formula, space group, case, method, result
BaNi3, R-3m, -, SevenNet-l3i5 (machine-learned potential), Voigt–Reuss–Hill shear modulus 31.91 GPa; Young's modulus E in the Hill approximation 86.55 GPa; elastic stiffness coefficient c11 192.7 GPa; elastic stiffness coefficient c12 79.06 GPa; elastic stiffness coefficient c13 44.30 GPa; elastic stiffness coefficient c33 186.2 GPa
Ta7Mo, Pmmm, -, BEEF-vdW, "near-Fermi-level density of states (DOS, window half-width ≈ 0.4 eV) 1.177 states/eV per atom"
LaAg2Zn, R-3m, "(10-10) facet, 7.9 Å thick layer", DFT-PBEsol, "near-Fermi-level density of states (DOS, window half-width ≈ 0.2 eV) 0.739 states/eV per atom"
Ca2Mg3Y, P4/mmm, -, DFT-r2SCAN, heat of formation -0.09 eV atom⁻¹